First-principles data

At the DFT-LDA level, Y₄SnTe₄ in C2/m (remark: doubtful: it includes the strain energy of another functional's geometry) shows an energy of formation of -1.32 eV/atom.
At the PET-OMat-S (machine-learned potential) level, Bi₅Se₈ in F4̄3m shows a bulk modulus of 26 GPa.
According to HSE06 hybrid DFT, V₁₀Mn in C2/m (remark: doubtful: it includes the strain energy of another functional's geometry) has an energy of formation of 0.09 eV/atom.
At the HSE06 hybrid DFT level, Ba4Au2AsP in P2/m shows a computed widest gap near the Fermi level of 1.193 eV and a computed gap between filled and empty levels of 1.193 eV.